| crystal | space group | system | theory | E_vac − E_VBM (G0W0, lowest-energy surface) [eV] | electron affinity χ at the G_0W_0 level [eV] |
|---|---|---|---|---|---|
| ZrNF | P21/m | (001) surface | band alignment in G0W0 (on r2SCAN's bands) | 6.67 | 3.42 |